Q: What does optB88-vdW give for hafnium nitride chloride [R-3m] (+1.5% biaxial strain in the (0001) plane)?
A: The elastic strain energy is 5.836 meV/atom and the direction-averaged in-plane stress σ_ip (positive for tension) is 3.597 GPa.

Task: estimate the MACE-MPA-0 (machine-learned potential) result for MgZnSc4Se8 [F-43m] (-2% biaxial strain in the (001) plane).
Answer: elastic strain energy 4.210 meV/atom and direction-averaged in-plane stress σ_ip (positive for tension) -1.361 GPa